First-principles data

silicon (100)-(2×1) surface with one OH group and one hydrogen atom per dimer and the groups lined up on one side of the row, band of the Si-H stretch of SiH bonded to three Si (one mode per cell) at the reacting site before the step O-H* + HfCl4 → O-HfCl3* + HCl, 1.2 nm² cell; PBEsol (remark: not checked against measurements); infrared intensity (per cell, field normal to the surface): 14 km/mol
amorphous SiO2 with 4.1 OH per nm², band of the antisymmetric Si-O stretch of O bonded to two Si (one mode per cell) at the reacting site after the step O-H* + SiCl4 → O-SiCl3* + HCl, 1.5 nm² cell; PBEsol (remark: not checked against measurements; one small patch, and a learned potential made the glass; the product may have lower forms); infrared intensity (per cell, field normal to the surface): 290 km/mol
β-phase Si3N4 (0001) surface with areal densities of 6.0 NH2/nm² and 6.0 NH/nm², band of the symmetric N-H stretch of NH2 bonded to Mo (one mode per cell) at the reacting site after the step N-MoCl4* + NH3 → N-MoCl3(NH2)* + HCl (earlier: MoCl5 binds at N-H and loses Cl as HCl; one surface proton had also moved), 1.5 nm² cell; rev-vdW-DF2 (remark: not checked against measurements; the product may have lower forms); infrared intensity (per cell, field normal to the surface): 3.2 km/mol